First-principles data

Task: estimate the SevenNet-l3i5 (machine-learned potential) result for Na3Ba3Bi2P (P-6).
Answer: volume 34.7 Å³/atom

Q: What does LDA give for an ultrathin sheet of tetragonal In2AsBi (P4mm) (3-layer)?
A: The density of states within about 0.2 eV of the Fermi level is 0.309 states/eV per atom.